Simulation summary

We ran HSE06 on Ru at an interstitial site (Ru_i) in Si (charge 0, spin 1, about Td symmetry, nucleus: Ru with 10 Si at 2.43 to 2.74 Å, part of the defect and with the most spin) (remark: transition-metal guests' couplings missed their lab check; the orbital term is left out, and may be large) and found that its principal value of A(¹⁰¹Ru) closest to zero is 53.7 MHz, its intermediate-magnitude principal value of the ¹⁰¹Ru hyperfine tensor is 53.7 MHz, its ¹⁰¹Ru HFC principal value A_i (largest in magnitude) is 53.7 MHz and its core-polarization part of the isotropic ¹⁰¹Ru hyperfine coupling is 14.3 MHz.